Calculated properties

1. HMnRh₂ (I-4m2): r²SCAN current spin polarization 0.0 %, minimum plasma frequency over all directions 3.36 eV, maximum plasma frequency over all directions 3.91 eV, ρλ product 12.3 10⁻¹⁶ Ω m², best-axis ρλ product 11.3 10⁻¹⁶ Ω m², resistivity × electron MFP, worst axis 15.0 10⁻¹⁶ Ω m²
2. Fe6CN2 (C2/m): r²SCAN current spin polarization -12 %, minimum plasma frequency over all directions 2.27 eV, maximum plasma frequency over all directions 2.93 eV, ρλ product 17.3 10⁻¹⁶ Ω m², best-axis ρλ product 14.5 10⁻¹⁶ Ω m², resistivity × electron MFP, worst axis 22.8 10⁻¹⁶ Ω m²